DFT results

ZrSF (Pmmn, no. 59) was studied in r2SCAN+rVV10, for the best-conducting or the mean polarisation, where its energy ħω_pl of the lowest plasma resonance (highest-conductivity or mean polarisation) equals 3.00 eV.
In4Te5 (P-3m1, no. 164) was studied in r2SCAN+rVV10, for the best-conducting or the mean polarisation, where its energy ħω_pl of the lowest plasma resonance (highest-conductivity or mean polarisation) equals 14.56 eV.
Within r2SCAN, for the best-conducting or the mean polarisation, C14 Laves phase Mg2Cu3Si is found to have an energy ħω_pl of the lowest plasma resonance (highest-conductivity or mean polarisation) of 16.06 eV.
CaCu2Si (P63/mmc) (wavelength: 555, thickness: 10) was studied in PBEsol, for the best-conducting or the mean polarisation (remark: above a zero of ε1 at 3.50 eV that is too damped to count), where its energy ħω_pl of the lowest plasma resonance (highest-conductivity or mean polarisation) equals 12.83 eV.